DFT results

We ran HSE06 on r²SCAN geometries on a Ga atom (neighbours O at 1.82, 1.88 and 1.94 Å; nearest metal Ga at 2.98 Å; 1.71 Å from the defect) with the most spin in its sphere at an O vacancy holding one H (charge 0; as H on metal; the missing O was bonded to 3 Ga; nearest metals Ga at 1.7 Å, Ga at 1.7 Å, Ga at 2.0 Å, Ga at 3.3 Å and Zn at 3.4 Å) in amorphous Ga-Zn mixed oxide with a molar Ga-to-Zn ratio of 2:1 (remark: not checked against measurements; a learned potential made the glass; this method's Ga and In couplings were 30 to 70% too small in two measured radicals; the isotropic part lacks core polarization; this form is never the stable one in HSE06) and found that its isotropic ⁶⁹Ga hyperfine coupling is 3099 MHz, its principal ⁶⁹Ga hyperfine value (smallest in size) is 3022 MHz, its principal ⁶⁹Ga hyperfine value (middle in size) is 3025 MHz and its principal ⁶⁹Ga hyperfine value (largest in size) is 3250 MHz.